DFT results

LDA+SOC predicts that WMoSe4 (space group Pmma) (remark: doubtful: it includes the strain energy of another functional's geometry) has a formation energy of -0.59 eV per atom.
r2SCAN predicts that TaNbAs2O10 (space group P4mm) (remark: doubtful: it includes the strain energy of another functional's geometry) has a formation energy of -2.13 eV per atom.
PBE predicts that Li2PdGa (space group F-43m, cubic) has a formation energy of -0.54 eV per atom.
PBEsol predicts that SrLaPd4As4 (space group C2/m, monoclinic) has a formation energy of -0.87 eV per atom.